Simulation summary

At the one-shot HSE06 on r2SCAN+rVV10 orbitals and geometries level, an unsupported 6-cation-layer Hf$_{0.5}$Zr$_{0.5}$O$_2$ (001) slab cleaved from the monoclinic P21/c phase (Hf and Zr in alternate planes, 2×1 cell, bare, doped with 1 Si for Hf per 53 Å² cell, dopants in the outermost cation layer at the face with the lower vacuum level before doping) (remark: not checked against measurements; includes a lasting rearrangement of the host; the k-mesh can miss a band edge) shows an E$_{vac}$ − E$_{VBM}$ at the face with the higher vacuum level before doping of 8.21 eV, an IE on the side of the slab with the lower vacuum level before doping of 8.52 eV, an electron affinity of the surface that had the higher vacuum level before doping of 3.22 eV, a χ at the face whose vacuum level was lower before doping of 3.53 eV and a calculated band gap (counting any surface states) of 5.0 eV.